oxygen monovacancy in the near-interface region of nitrogen-incorporated SiO2 on the 4H-SiC polar faces, 5.6 Å into the amorphous SiO2 from interface 1, the Si face, (0001), of 4H-SiC against nitrided SiO2, total charge +1, reaction: Si-H-Si → Si-Si + H on a nearby anion / r2SCAN + transition-state theory with a kT/h prefactor (remark: one path at one site in one model; not checked against measurements) / log10 of the zero-point-corrected forward rate per second (at 125 °C) -18.8 / log10 of the zero-point-corrected forward rate per second (at 400 °C) -5.6 / log10 of the zero-point-corrected reverse rate per second (at 125 °C) -10.8 / log10 of the zero-point-corrected reverse rate per second (at 400 °C) -0.9
Ga DB (As_2O back-bonded) near Al2O3/In0.5Ga0.5As(001) with cation termination, 0.5 Å into the In0.5Ga0.5As from interface 1, the upper cation-terminated (001) face of In0.5Ga0.5As against Al2O3, total charge 0, reaction: Ga-H → H in one of that atom's back bonds / RPBE + transition-state theory with a kT/h prefactor (remark: one path at one site in one model; the bonds that change differ from those named; not checked against measurements) / log10 of the zero-point-corrected forward rate per second (at 125 °C) -2.7 / log10 of the zero-point-corrected forward rate per second (at 400 °C) 3.9
Si3≡Si• dangling bond near the HfSiO4/Si(001) interface, 0.5 Å into the Si from interface 2, the lower (001) face of Si against HfSiO4, total charge 0, reaction: Si• + HCl → Si-Cl + H / r2SCAN+rVV10 + transition-state theory with a kT/h prefactor (remark: one path at one site in one model; a route with other bond changes is lower; the released atom ends up bonded, not free; not checked against measurements) / log10 of the zero-point-corrected forward rate per second (at 125 °C) 7.8 / log10 of the zero-point-corrected forward rate per second (at 400 °C) 10.1 / log10 of the zero-point-corrected reverse rate per second (at 125 °C) -8.4 / log10 of the zero-point-corrected reverse rate per second (at 400 °C) 0.5
SiO2 on Si0.75Ge0.25(001) strained to Si, Si dangling bond (backed by two Si and one Ge, a model of the Pb1 centre) near the interface, 1.0 Å into the Si0.75Ge0.25 from interface 1, total charge 0, reaction: Si-F + H2O → Si-OH + HF / r2SCAN+rVV10 + transition-state theory with a kT/h prefactor (remark: one path at one site in one model; a higher saddle may be missing; not checked against measurements) / log10 of the zero-point-corrected forward rate per second (at 125 °C) -4.8 / log10 of the zero-point-corrected forward rate per second (at 400 °C) 2.7 / log10 of the zero-point-corrected reverse rate per second (at 125 °C) -0.2 / log10 of the zero-point-corrected reverse rate per second (at 400 °C) 5.4
silicon dangling bond with three oxygen back bonds near the interface between SiO2 and Si(001) (model 3), 3.6 Å into the amorphous SiO2 from interface 2, total charge 0, reaction: Si-H + HCl → Si-Cl + H2 / HSE06 + transition-state theory with a kT/h prefactor (remark: one path at one site in one model; not checked against measurements) / log10 of the zero-point-corrected forward rate per second (at 125 °C) -7.2 / log10 of the zero-point-corrected forward rate per second (at 400 °C) 1.2 / log10 of the zero-point-corrected reverse rate per second (at 125 °C) -13.0 / log10 of the zero-point-corrected reverse rate per second (at 400 °C) -2.2
Ge dangling bond bonded to two O atoms and one Ge atom near the interface between GeO2 and Ge(001) in model 2, 1.1 Å into the amorphous GeO2 from interface 1, total charge 0, reaction: Ge-H → H in one of that atom's back bonds / HSE06 + transition-state theory with a kT/h prefactor (remark: one path at one site in one model; the bonds that change differ from those named; not checked against measurements) / log10 of the zero-point-corrected forward rate per second (at 125 °C) -9.5 / log10 of the zero-point-corrected forward rate per second (at 400 °C) -0.1 / log10 of the zero-point-corrected reverse rate per second (at 125 °C) 0.2 / log10 of the zero-point-corrected reverse rate per second (at 400 °C) 5.6